Q: What does ωB97M-V//ωB97X-D3(BJ) give for gaseous CoCp(C4H6) (name: (butadiene)(cyclopentadienyl)cobalt)?
A: The change in the cation's energy on relaxing from the neutral's geometry is -0.41 eV.